manganese aluminum (MnAl) (space group P4/nmm), (001) slab, slab: large / RPBE (remark: relaxed again into space group Pmmn) / E<sub>ads</sub>(H) from RPBE: -0.10 eV / E<sub>ads</sub>(N) from RPBE: -0.21 eV / RPBE adsorption energy difference E<sub>ads</sub>(H) − E<sub>ads</sub>(N): 0.11 eV
Au1 Ti1 W2 (space group P4/nmm), (001) slab, slab: large / RPBE / E<sub>ads</sub>(H) from RPBE: 0.16 eV